Calculated properties

The (010) surface of Y6PdCu5 (space group Cmmm) (14.6 Å film) was studied in PET-OMAD-S (machine-learned potential), where its surface energy equals 1.01 J/m2.